Calculated properties

With r2SCAN, we obtain for Mn→Al substitution (Mn in place of Al) at the Σ3 (112)[1-10] symmetric tilt GB in CsCl-structure IrAl (0.88 nm² per solute atom) (remark: not checked against measurements) a segregation energy at the most stable site, relative to a substitutional site in bulk IrAl (negative = favorable segregation) of -0.06 eV.